First-principles data

Q: What does LDA give for wurtzite-type ZnO substituted with sodium on 8.33% of the cation sites and compensating oxygen vacancies on 4.17% of the oxygen sites (stress-free, one quasi-random Zn44Na4O46 cell, lowest unconstrained path found for polarization reversal in 48 formula units) (remark: not checked against measurements)?
A: The ΔE_sw (switching barrier) is 50.4 meV per formula unit.

Q: What does r²SCAN give for a Ge vacancy near the interface of pseudomorphic Si0.5Ge0.5 on Si(001) (2.1 Å into the Si0.5Ge0.5 from interface 1, at a site bonded to 4 Si, Fermi level at the VBM of Si0.5Ge0.5, against Ge) (remark: one site in one model; a nearby site is lower; a lower state of another sort isn't counted; not checked against measurements)?
A: The ΔH_f (q = 0) is 3.47 eV and the ΔH_f (q = -1) is 3.62 eV.

Task: estimate the PBEsol result for a SrTiO₃–SrZrO₃ perovskite superlattice with (110) orientation (3 and 1 cation planes in turn, stress-free, space group P21) (remark: not checked against measurements).
Answer: lowest zone-center optical phonon frequency of the 80-atom cell without LO-TO splitting 37 cm^-1 and highest optical phonon frequency at q = 0 (80-atom cell, no non-analytical correction) 834 cm^-1

Q: What does r²SCAN give for Si substituting for Hf in a stack of monoclinic HfO₂(010) sandwiched between Mo(110) electrodes with 5.6 extra O atoms/nm² (10.6 Å from the electrode's outer plane at interface 2, in the monoclinic HfO2, at a site bonded to 7 O, 9.4×10¹³ per cm²) (remark: one site in one model; not checked against measurements)?
A: The ΔE_f at E_F = E_F(electrode), w.r.t. Si and hcp-Hf is 4.70 eV.

Task: estimate the DD-PBE0 on HSE06 geometries result for a P monovacancy complexed with a Si substitutional on In in zinc-blende InP (charge +1, spin 1/2, about Cs symmetry, nucleus: In with 4 P at 2.54 to 2.60 Å, 4.02 Å from the atom with the most spin).
Answer: atomic spin population (Voronoi partitioning) 0.027 electrons

Task: estimate the HSE06-D3(BJ)//r²SCAN+rVV10 result for the etch step (*Si)SiF3 + *Ge-F → *Si + *Ge + SiF4(g) (SiF4 leaving, with a neighbour's F; once the site has reacted with 2 F2) on Si₀.₅Ge₀.₅(100) 2×1 with a single F bonded to each dimer atom (at a site where one Si atom starts bonded to F at 1.56, F at 1.59, F at 1.60, Si at 2.34 Å, 1.22 nm² cell) (remark: not checked against measurements; one random arrangement of the alloy; the atom is taken from another neighbour than the equation's).
Answer: reaction energy to the separated products, at the best site found 0.01 eV

Q: What does r²SCAN+rVV10 give for the reaction H* + H* → H2(g) (recombinative desorption) at two bonded surface atoms (Ga-H and Sb-H) on otherwise clean (110)-oriented GaSb surface (1.58 nm² cell)?
A: The R(H-H) in the transition-state geometry, new bond is 1.21 Å, the transition-state interatomic distance of the Ga–H bond broken in the reaction is 1.66 Å, the transition-state interatomic distance of the Sb–H bond broken in the reaction is 2.01 Å and the lower limit of the transition-state imaginary frequency is 1068 cm^-1.

Q: What does r²SCAN-D4//ωB97X-D3(BJ) give for the gas-phase dissociative electron attachment e⁻ + TeMe(NiPr2) → TeMe⁻ + NiPr2 (remark: not checked against measurements)?
A: The 0 K thermochemical threshold energy is -0.16 eV.

Task: estimate the optB88-vdW//rev-vdW-DF2 result for AlCl₃ on Al₃Ta(110) with Al termination and an F precoverage of 8.6 per nm² (1.4 nm² cell) (remark: a rough estimate, and no saddle; the path's top lies elsewhere).
Answer: E_pen through the adlayer (relative to the gas phase) 0.14 eV

Q: What does r²SCAN molecular dynamics give for the recoil ejection of F from the surface of H-terminated Si(100)-(2×1) (one H per dimer atom) after addition of 2.5 HF per nm² (kick along the outward normal to the F atom, which has 1 F-Si bond to the surface and is outermost, 1.18 nm² cell at 0 K, one trajectory after a recoil of 5.077 eV, the departing fragment being the kicked atoms with any ligands that hung on them, less any that have broken away) (remark: may be off, as the trajectory didn't conserve energy well)?
A: The restoring (binding) force on the ejecting fragment at 7.81 fs is 3.65 eV/Å, the restoring (binding) force on the ejecting fragment at 16.73 fs is 4.04 eV/Å, the restoring (binding) force on the ejecting fragment at 51.23 fs is -8.42 eV/Å, the restoring (binding) force on the ejecting fragment at 67.73 fs is 3.78 eV/Å, the restoring (binding) force on the ejecting fragment at 148.73 fs is 0.25 eV/Å and the restoring (binding) force on the ejecting fragment at 282.23 fs is 3.17 eV/Å.

Q: What does r²SCAN give for As substituting for Si at the metastable form of the coincidence interface of tetragonal MoSi₂(110) with O-terminated α-quartz SiO₂(0001) (most stable site, one solute atom per 1.59 nm², matched at 9:7 surface cells, rotated by 19°, SiO2 strained by 4.4% and 4%) (remark: an idealized interface, with no sites tried inside the SiO2; the partner has distorted; the clean interface may be only metastable; may not be fully relaxed; the host has moments that may be an artifact)?
A: The r_min(As–Mo) measured from the solute is 2.52 Å, the r_min(As–Si) measured from the solute is 2.68 Å, the r_min(As–O) measured from the solute is 3.18 Å, the Bader charge of the As solute is -0.61 e and the Voronoi volume of the As solute is 20.1 Å^3.

Q: What does ωB97M-V/SMD//B3LYP-D4 give for the Si-O bond-breaking step in wet etching of Hf silicate by aqueous HF (cluster model SiF₃-OHf(OH)₃) (3 further explicit waters, etchant at 1 mol/L, associative path) (remark: this method missed its lab check; includes the metal's uptake of water; the metal may hold too few waters; forms with a further bridge, which can be much lower, were left out)?
A: The electronic energy of adduct INT3 minus the sum of the electronic energies of the isolated reactants is -143.9 kJ/mol, the ΔE_el(TS4, H transfer) vs. separated reactants is -136.5 kJ/mol, the ΔE_el for separated reactants → Int4 (adduct) is -137.8 kJ/mol, the electronic energy change from the separated reactants to the fifth transition state (silicon–oxygen bond cleavage) is -114.0 kJ/mol and the E_elec(PC) rel. to isolated reactants is -133.2 kJ/mol.

Q: What does PBEsol ΔSCF on r²SCAN+rVV10 geometries give for a C atom (in C7H11HfN; bonded to H, 2 C and Hf; one of 5 alike) of the adsorbed product of the step O-H* + O-Hf(C5H5)(NMe2)2* → (O)2Hf(C5H5)(NMe2)* + HNMe2 (earlier: HfCp(NMe2)3 binds at O-H and loses NMe2 as HNMe2) on amorphous HfO₂ with a surface OH density of 6.7 nm⁻² (coverage 0.84 per nm²) (remark: its lab check passed, but had no case like this; one small patch, and a learned potential made the glass; the product may have lower forms)?
A: The C 1s core ionization energy (relative to the vacuum level of the surface with no adsorbate, calibrated using one experimental peak) is 289.20 eV.

Task: estimate the r²SCAN result for C54 TiSi₂ with Ta substituted on Si sites at the (113) twin boundary (one solute atom per 0.72 nm², with a the shortest axis and c the longest) (remark: not checked against measurements; the fracture surfaces are metastable).
Answer: Rice-Wang change in work of separation per solute atom, solute at its most stable site on either fracture surface (negative if embrittling) -0.20 eV, ΔW_sep (solute at its lowest-energy fracture-surface site) -0.04 J/m2 and free surface segregation energy E_seg (bulk TiSi₂ substitutional reference, solute in its lowest-energy site on either fracture surface, exothermic negative) -2.22 eV

Task: estimate the RPBE//rev-vdW-DF2 result for the reaction H2* → 2 H* on Mo(110) precovered with 1.7 acac per nm² (1.75 nm² cell, acac: acetylacetonate) (remark: not checked against measurements; the search may have missed a lower arrangement of the layer).
Answer: reaction energy at infinite separation of the adsorbed species -1.19 eV

Q: What does HSE06 give for Sc on Hf's site next to Si on Hf's site in HfZrO4 (Pc) (polar orthorhombic phase, Hf and Zr in alternate (001) planes, charge 0, spin 1/2, about C1 symmetry, nucleus: O with 1 Sc at 2.04 Å, 1 Zr at 2.10 Å and 1 Hf at 2.17 Å, 2.93 Å from the atom with the most spin) (remark: a lower, rearranged state exists)?
A: The isotropic part of the ¹⁷O hyperfine tensor is -4.66 MHz, the anisotropic ¹⁷O hyperfine coupling constant b (A∥ = a + 2b) is -3.66 MHz, the ¹⁷O quadrupole coupling constant is 1.39 MHz, the quadrupolar asymmetry parameter η_Q is 0.48, the atomic spin population (Voronoi partitioning) is 0.020 electrons and the PAW-sphere s spin population of the atom is 0.001 electrons.

Q: What does ωB97X-D3(BJ) give for the protonolysis reaction NbI₅ + HN(CH₃)₂ → Nb(N(CH₃)₂)I4 + HI in the gas phase?
A: The first reactant's reacting Nb–I bond length is 2.60 Å, the MBO of the reacting Nb–I bond in reactant 1 is 1.27, the Hirshfeld stockholder charge of the first reactant's niobium atom is 0.46 e, the r(H-N) for the reacting bond of reactant 2 is 1.01 Å and the MBO of the reacting H–N bond in reactant 2 is 0.98.

Q: What does DD-r²SCAN give for Bi on La's site in hexagonal La2O3 (P-3m1) (net spin 0 μB at charge +2 and 1 μB at charge +1) (remark: one charge is never the lowest (negative U); such values missed their lab check)?
A: The energy released on relaxing charge state +2 from the equilibrium geometry of charge state +1 to its own is 2.01 eV and the energy released on relaxing charge state +1 from the equilibrium geometry of charge state +2 to its own is 1.70 eV.

Task: estimate the PBEsol result for the band of the bend of OH bonded to Ga and In (one mode per cell) at the reacting site before the step O-H* + SiH3(NiPr2) → O-SiH3* + HNiPr2 on amorphous InGaZnO₄ surface with 6.9 OH groups per nm² (1.2 nm² cell) (remark: not checked against measurements; one small patch, and a learned potential made the glass).
Answer: absolute IR intensity A per cell (E-field perpendicular to the surface) 6.5 km/mol

Task: estimate the binary-encounter-Bethe (BEB) theory on G0W0 levels//ωB97X-D3(BJ) result for gaseous ZrH(NHMe)3 (name: hydridotris(methylamido)zirconium) (remark: not checked against measurements).
Answer: Maxwellian EII rate coefficient at kT_e = 2 eV 1e-15 m³/s, Maxwellian EII rate coefficient at kT_e = 3 eV 6.8e-15 m³/s, Maxwellian EII rate coefficient at kT_e = 5 eV 3.8e-14 m³/s and Maxwellian EII rate coefficient at kT_e = 10 eV 1.8e-13 m³/s

Task: estimate the optB88-vdW//rev-vdW-DF2 result for CH3CHI adsorbed on Ru(0001) precovered with 1.3 dmpd per nm² (1.59 nm² cell, dmpd: 2,4-dimethylpentadienyl) (remark: the same calculation in rev-vdW-DF2 missed its lab check on clean surfaces).
Answer: formation energy (gas-phase references: CH₄, HI, H₂) 0.45 eV

Task: estimate the r²SCAN+rVV10//rev-vdW-DF2 result for SiH₂Cl₂* → SiH₂Cl* + Cl* on Si-terminated RhSi(011) (MnP type, b < a < c) with 10.1 F nm⁻² preadsorbed (1.58 nm² cell) (remark: the same calculation in rev-vdW-DF2 missed its lab check on clean surfaces' barriers; the surface itself rearranges; the layer rearranges into a lower form than its reference; the layer has a lower arrangement that the search missed; counts from the reactant's rearranged layer; the top may be too high, as its layer is in a higher form than the reactant's; may include a further rebuilding of the surface; only an estimate, as no saddle converged).
Answer: activation energy (E_a) relative to the adsorbed reactant state 0.27 eV

Q: What does harmonic transition-state theory on r²SCAN+rVV10//rev-vdW-DF2 give for the CH₃C(O)CHC(CH₂)O* → CH₃CCHC(CH₂)O* + O* step on the (101) face of Al/Cu-terminated θ-CuAl₂ (remark: the same calculation in rev-vdW-DF2 missed its lab check on barriers)?
A: The log10(k_1/s⁻¹), forward step, T = 200 °C is 8.0, the log10(k_1/s⁻¹), forward step, T = 300 °C is 8.8, the log10(k_1/s⁻¹), forward step, T = 400 °C is 9.4 and the log10 of the reverse rate constant in s⁻¹ at 300 °C, per site at unit coverages is 0.1.

Q: What does LAK on r²SCAN geometries give for an In atom (bonded to 5 O; 4.00 Å from the defect) at interstitial H (charge +1; as a hydroxyl; nearest metals In at 2.4 Å, Zn at 2.6 Å, In at 2.6 Å, In at 2.9 Å and Ga at 3.0 Å) in a-InGaZnO (In:Ga:Zn = 3:1:1) (remark: such values missed their lab check, which had only other elements; a learned potential made the glass)?
A: The C_Q(¹¹⁵In) is 114 MHz.